Computed values

According to r²SCAN, Ca on Al's site next to Si on Al's site in wurtzite AlN (P63mc) (charge 0) has a q$_{Bader}$(Al) for one atom 4.8 Å from the defect center of 2.40 e. According to r²SCAN on r²SCAN+rVV10 geometries, a surface Al atom (bonded to 5 O, and to O of the adsorbate; 0.9 Å below the adsorbate-free surface's top heavy atom) beside intact adsorbed acetylacetone (enol) on pristine surface of amorphous Al$_{2}$O$_{3}$ (θ = 0.90 nm⁻²) (remark: one small patch, and a learned potential made the glass; at best metastable, as a reacted form is lower) has a net Bader charge of the aluminum atom in the ground state of 2.52 e and an Al Bader charge (core-hole state, incl. hole charge) of 2.99 e. At the r²SCAN on r²SCAN+rVV10 geometries level, a surface Al atom (bonded to 8 Al, and to O of the adsorbate; level with the adsorbate-free surface's top heavy atom; one of 2 alike) beside the adsorbed product of the step OMe* → H2C=O* + H* (earlier: OMe is adsorbed alone) on clean (111) surface of aluminum (θ = 0.91 nm⁻²) (remark: the product may have lower forms) shows a net Bader charge of the aluminum atom in the ground state of 0.61 e and an Al Bader charge (core-hole state, incl. hole charge) of -0.64 e. According to r²SCAN, an added Al atom (bonded to 5 O at 1.79 to 2.06 Å; 3.3 Å into the monoclinic HfO2(010) from the electrode's outer plane) at Al on Hf's site (3.3 Å into the monoclinic HfO2(010) from the electrode's outer plane) in a stack of Mo(110)/m-HfO$_{2}$(010)/Mo(110) MIM structure with 5.6 added oxygen atoms per nm² (remark: one small model of the interface; atoms move off their sites) has a ground-state net Bader charge on the aluminum atom of 2.58 e and an electron gain on the core-hole atom in bands within about 1 eV of the Fermi level of 0.05.